Task: estimate the r²SCAN+rVV10 result for monoclinic C₁₂H₆F₆N₂O (#15).
Answer: energy separation between the two highest valence bands 0.09 eV

Q: What does r²SCAN+rVV10 give for RbNaAsH (P3m1)?
A: The energy separation between the two highest valence bands is 0.00 eV.